Computed values

[r²SCANh] pyrite-type GeN2 [Pa-3, #205]: calculated min. direct gap = 4.357 eV, median ħω of optical transitions = 9.842 eV
[r²SCAN+D3(BJ)] TlGaSSe [P3m1, #156], +2.25% uniaxial deformation along [1-100]: calculated min. direct gap = 0.372 eV
[DFT (LDA)] calcium platinum oxide CaPtO3 [P6322, #182]: calculated min. direct gap = 2.244 eV
[DFT (r2SCAN)] thallium copper zirconium selenide Tl2Cu2ZrSe4 [C2/m, #12]: calculated min. direct gap = 0.260 eV
[hybrid DFT (HSE06)] MgHg3S2Se2 [R3m, #160]: calculated min. direct gap = 0.469 eV
[DFT (r2SCAN)] zinc sulfide ZnS [P63/mmc, #194]: calculated min. direct gap = 2.272 eV [experimental value: ZnS (zinc blende, F-43m): band gap 3.68 eV (direct, bulk)]
[hybrid DFT (HSE06)] Mg2CdBN3 [P63/mmc, #194], keeping the Mg2ZnBN3 lattice: calculated min. direct gap = 0.499 eV
[MS2] silver tin thallium sulfide AgSnTlS3 [Cmcm, #63], under biaxial strain of -1.6% in the (001) plane: calculated min. direct gap = 0.627 eV
[hybrid DFT (HSE06)] cadmium zinc telluride Cd2ZnTe3 [P3m1, #156]: calculated min. direct gap = 1.675 eV
[DSH] C12H16CdN2S8 [C2/m, #12], under biaxial strain of +0.8% in the (010) plane: calculated min. direct gap = 3.659 eV
[GW (G0W0@r²SCAN)] cubic K2TeBr6, -3% uniaxial deformation along [001]: calculated min. direct gap = 3.747 eV
[rev-vdW-DF2] AlSH [P1, #1]: calculated min. direct gap = 2.762 eV
[hybrid DFT (HSE06)] tin indium bismuth telluride SnInBiTe4, two-dimensional crystal: calculated min. direct gap = 1.073 eV
[DSH] C7H6IN3O4S2 [P1]: calculated min. direct gap = 5.794 eV
[HSE06+D3] C18H16N2O4 [P-1, #2]: calculated min. direct gap = 3.651 eV
[DFT (r2SCAN)] ZnHg2S2Se [Cmc21, #36], keeping the CdHg2S2Se lattice: calculated min. direct gap = 0.263 eV
[DD-RSH-CAM] zirconium sulfide ZrS3 [P21/m, #11], under +2.25% shear between [001] and [010]: calculated min. direct gap = 2.220 eV [experimental value: unstrained ZrS3 (ZrSe3 type, P21/m): smallest direct gap 2.57 eV (single crystal, E perpendicular to b, optical absorption)]
[LC-ωPBE] C10H8N2S2 [P21/c]: calculated min. direct gap = 8.873 eV
[sX-LDA] Sc2H2FBr3 [P3m1, #156]: calculated min. direct gap = 3.869 eV
[DSH] calcium strontium scandium oxide CaSrSc4O8 [P-31m, #162]: calculated min. direct gap = 6.168 eV
[hybrid DFT (HSE06)] SnGeO4 [I41/amd, #141]: calculated min. direct gap = 3.118 eV
[DD-RSH-CAM] C13H6F4O4Se [P212121, #19]: calculated min. direct gap = 5.189 eV
[GW (G0W0@HSE06)] ZrSeTe [I212121]: calculated min. direct gap = 2.644 eV, median ħω of optical transitions = 5.063 eV
[rVV10] LiO2Br [P42/ncm], +2.4% biaxial strain in the (001) plane: calculated min. direct gap = 1.585 eV